{"compound": "Se_N substitutional at an N dangling-bond site with two Al and one Ga neighbour, near a Si3N4/polar-face Al0.25Ga0.75N interface", "system": "1.0 Å into the Al0.25Ga0.75N from interface 2, the N face, (000-1), of Al0.25Ga0.75N against Si3N4", "method": "HSE06", "remark": "one site in one model; its depth differs with its charge; this method missed its lab check", "A_iso(14N) of the atom with the highest spin population, q = +1 [MHz]": 45.4}
{"compound": "O-vacancy–N complex near the interface of non-crystalline Al2O3 on ZnO(11-20)", "system": "0.5 Å into the amorphous Al2O3 from interface 1", "method": "HSE06", "remark": "one site in one model; the defect moves or rebonds away from this site; this method missed its lab check", "A_iso(14N) of the atom with the highest spin population, q = +4 [MHz]": 49.7}
{"compound": "Ga vacancy with added 3 H near the interface of pseudomorphic Al0.25Ga0.75N on GaN(0001)", "system": "4.2 Å into the Al0.25Ga0.75N from interface 1, the Ga face, (0001), of GaN against Al0.25Ga0.75N", "method": "HSE06", "remark": "one site in one model; this method missed its lab check", "A_iso(14N) of the atom with the highest spin population, q = +1 [MHz]": 27.0}
{"compound": "Al vacancy near the interface of Al0.5Ga0.5N strained in-plane to the GaN(0001) lattice", "system": "4.1 Å into the Al0.5Ga0.5N from interface 1, the Ga face, (0001), of GaN against Al0.5Ga0.5N, at a site bonded to 4 N", "method": "HSE06", "remark": "one site in one model; this method missed its lab check", "A_iso(14N) of the atom with the highest spin population, q = 0 [MHz]": 11.4}
{"compound": "an O vacancy with added NH near the interface of amorphous Al2O3 on amorphous SiO2", "system": "0.6 Å into the amorphous Al2O3 from interface 1", "method": "HSE06", "remark": "one site in one model; this method missed its lab check", "A_iso(14N) of the atom with the highest spin population, q = +1 [MHz]": 30.8}
{"compound": "N-on-O substitution close to the Al2O3/GaN(0001) heterointerface", "system": "2.7 Å into the amorphous Al2O3 from interface 1, the Ga face, (0001), of GaN against Al2O3, at a site bonded to 3 Al", "method": "HSE06", "remark": "one site in one model; this method missed its lab check", "A_iso(14N) of the atom with the highest spin population, q = 0 [MHz]": 23.4}
{"compound": "N_O near the a-HfO2/a-InGaZn4O7 interface", "system": "1.7 Å into the amorphous HfO2 from interface 2, at a site bonded to 3 Hf", "method": "HSE06", "remark": "one site in one model; its depth differs with its charge; this method missed its lab check", "A_iso(14N) of the atom with the highest spin population, q = +2 [MHz]": 27.8}
{"compound": "an O vacancy with added N near the interface of amorphous SiO2 on amorphous InGaZnO4", "system": "3.1 Å into the amorphous InGaZnO4 from interface 2", "method": "HSE06", "remark": "one site in one model; the defect moves or rebonds away from this site; its depth differs with its charge; this method missed its lab check", "A_iso(14N) of the atom with the highest spin population, q = +4 [MHz]": 46.9}
{"compound": "Ga vacancy near the interface of SiO2 on the polar faces of GaN", "system": "5.9 Å into the GaN from interface 1, the Ga face, (0001), of GaN against SiO2, at a site bonded to 4 N", "method": "HSE06", "remark": "one site in one model; the defect moves or rebonds away from this site; this method missed its lab check", "A_iso(14N) of the atom with the highest spin population, q = +2 [MHz]": 69.2}
{"compound": "N_O near the a-Al2O3/a-InGaZnO4 interface", "system": "2.6 Å into the amorphous Al2O3 from interface 2, at a site bonded to 2 Al", "method": "HSE06", "remark": "one site in one model; its depth differs with its charge; this method missed its lab check", "A_iso(14N) of the atom with the highest spin population, q = +2 [MHz]": 41.0}
{"compound": "S replacing a dangling-bond N atom whose three back-bonds go to Ga, near the Si3N4/GaN interface on the polar faces of GaN", "system": "1.0 Å into the GaN from interface 2, the N face, (000-1), of GaN against Si3N4", "method": "HSE06", "remark": "one site in one model; this method missed its lab check", "A_iso(14N) of the atom with the highest spin population, q = +1 [MHz]": 42.6}